| formula | symmetry | method | bulk over shear modulus | longitudinal sound speed [km/s] | transverse sound speed [km/s] | mean sound speed [km/s] | Debye temperature [K] | minimum lattice thermal conductivity [W/(m K)] |
|---|---|---|---|---|---|---|---|---|
| Ba<sub>7</sub>MnFe<sub>6</sub>F<sub>34</sub> | C2/m | r2SCAN+U | 2.25 | 4.48 | 2.37 | 2.65 | 317 | 0.83 |